Within PBEsol ΔSCF on r2SCAN+rVV10 geometries, a surface Ge atom (bonded to 3 Ge, and to Si of the adsorbate; level with the adsorbate-free surface's top heavy atom) beside the adsorbed product of the step Ge-H* + SiH3(NiPr2) → Ge-SiH3* + HNiPr2 on dimerized Ge(100) (2×1) with a monolayer of H, one on each dimer atom (adsorbed at an areal density of 0.78/nm²) (remark: its lab check passed, but had no case like this; a 3p hole stands in for the 3d one; the product may have lower forms) is found to have a Ge 3d5/2 BE (vs. E_vac of the adsorbate-free surface, one-point calibration to experiment) of 33.70 eV and a Ge 3d5/2 core-level shift with respect to the substrate line of -0.01 eV.